Computed values

We ran rev-vdW-DF2 on the band of the Si-O stretch of OH bonded to Si (mixed with the motion of the slab's own bonds; bend of OH bonded to Si; one mode per cell) at the reacting site before the step O-HfCl3* + H2S → O-HfCl2(SH)* + HCl (earlier: HfCl4 binds at O-H and loses Cl as HCl) on OH-terminated α-cristobalite SiO<sub>2</sub>(101) with 4.9 single Si-OH groups per nm² (cell covering 1.6 square nanometres) (remark: such values missed their lab check in r2SCAN+rVV10) and found that its harmonic vibrational frequency is 946 cm⁻¹.
We ran ωB97M-V//ωB97X-D3(BJ) on the gas-phase dissociation Al(SiH3)2⁺ → Al(SiH3) + SiH3⁺ (remark: not checked against measurements) and found that its D(0 K) is 3.28 eV.
When the complex formed by interstitial H and Sn on a lattice site in diamond-cubic germanium (net spin moment: 0 μB for charge +1, 1 μB for charge 0, metastable defect configuration for charge 0) is calculated with HISS (remark: one charge is never the lowest (negative U); the pair isn't bound at some charges; such values missed their lab check), the E<sub>rel</sub> (q = +1, from the q = 0 geometry) is 0.06 eV, the Huang–Rhys factor on the q = +1 potential energy surface, starting from the q = 0 structure is 3.8, the accepting-mode phonon energy ħΩ for charge state +1, along the +1/0 configuration coordinate is 16 meV, the accepting-mode phonon energy ħΩ for charge state 0, along the +1/0 configuration coordinate is 16 meV and the full width at half maximum of the emission band at 0 K for hole capture at charge 0 is 0.08 eV.
When thermally driven ALD of rhodium on rhodium (111) with Rh(C5H7O2)3, O<sub>2</sub> and CH<sub>3</sub>OH dosed in that order (doses: 10 Pa for 2 s then 100 Pa for 10 s then 100 Pa for 10 s, with 5 s purges, acac: acetylacetonate) is calculated with a mean-field microkinetic model on r²SCAN+rVV10//rev-vdW-DF2 (worse than guessing on published processes) (remark: this model missed its lab check; the model has no sink for the precursor's carbon, so any that stays limits growth; the slab's lower magnetic state isn't used; no growth of Rh; that may be false, as this functional puts deposition too far uphill), the net Rh atom uptake per ALD cycle at 200 °C is 0.11 atoms/nm².
When randomly located carbon interstitial defects (C_i) in rhodium aluminide (Pm-3m) (concentration of 2.8 per 100 host sites) is calculated with r²SCAN on PBEsol geometries (remark: a cell changed shape, which a film might not allow), the N(E<sub>F</sub>) is 0.34 states/(eV atom).
We ran detailed balance with unit sticking on optB88-vdW//rev-vdW-DF2 on MoCl3 adsorbed on Si-terminated Mo3Si(110) (remark: the same calculation in rev-vdW-DF2 missed its lab check on binding energies) and found that its common logarithm of the desorption rate coefficient k<sub>des</sub> in s⁻¹ at 200 °C is -24.4, its common logarithm of the desorption rate coefficient k<sub>des</sub> in s⁻¹ at 300 °C is -17.0 and its common logarithm of the desorption rate coefficient k<sub>des</sub> in s⁻¹ at 400 °C is -11.8.
When an In atom (bonded to 5 O; 3.70 Å from the defect) at an O vacancy holding one H (charge +1; as H on metal; the missing O was bonded to 1 In, 1 Ga and 2 Zn; nearest metals Zn at 2.0 Å, Zn at 2.0 Å, In at 2.5 Å, Ga at 2.9 Å and Ga at 3.2 Å) in amorphous multicomponent oxide with In, Ga and Zn cations in a mole ratio of 3:1:2 is calculated with HSE06 on r²SCAN geometries (remark: such values missed their lab check, which had only other elements; a learned potential made the glass), the quadrupole coupling constant C_Q of ¹¹⁵In is 235 MHz.
We ran r²SCAN on an O atom (bonded to 3 In and 2 Zn; 3.05 Å from the defect) at an O vacancy (charge 0; the missing O was bonded to 3 In; nearest metals In at 1.6 Å, In at 2.0 Å, In at 2.3 Å, In at 3.6 Å and In at 3.6 Å) in non-crystalline In-Zn oxide of metal composition In:Zn = 2:1 (remark: such values missed their lab check; a learned potential made the glass; it may ionize in a larger cell) and found that its NQCC C_Q for ¹⁷O is -3.10 MHz and its electric-field-gradient (EFG) asymmetry η is 0.56.
When initially bare amorphous InGaZnO4, after adsorbing 12.0 HF per nm² (1.16 nm² cell) is calculated with r²SCAN+rVV10 (remark: a rebuilt layer, which a real surface needn't reach; from a provisional projection; one patch of a glass that a learned potential made), the mean F-Ga ICOHP for added fluorine bonded to 1 Ga is -6.18 eV and the ⟨ICOBI⟩(F–Ga), added F, CN_Ga = 1 is 0.55.
When Ru growth on Ru(0001) by thermal ALD, half-cycle A: Ru(tmm)(CO)<sub>3</sub>, half-cycle B: N<sub>2</sub>O (doses: 10 Pa for 2 s then 100 Pa for 10 s, with 5 s purges, tmm: trimethylenemethane) is calculated with a mean-field microkinetic model on r²SCAN+rVV10//rev-vdW-DF2 (worse than guessing on published processes) (remark: this model missed its lab check; the model has no sink for the precursor's carbon, so any that stays limits growth; no sign that the precursor is stable), the highest temperature of the ALD window, scanned from 50 to 400 °C is 400 °C.
When an O atom (bonded to 3 In and 1 Zn at 1.98 to 2.31 Å) in amorphous multicomponent oxide with In, Ga and Zn cations in a mole ratio of 2:2:1 (pristine, quenched model 4) is calculated with r²SCAN (remark: such values missed their lab check; a learned potential made the glass), the NQCC C_Q for ¹⁷O is 1.80 MHz and the electric-field-gradient (EFG) asymmetry η is 0.31.
We ran r²SCAN-D4//ωB97X-D3(BJ) on the formation of the CO⁺/RhH(CO)<sub>2</sub>⁻ ion pair in electron collisions with free RhH(CO)<sub>3</sub> molecules (remark: not checked against measurements) and found that its 0 K thermochemical limit for the reaction is 14.06 eV.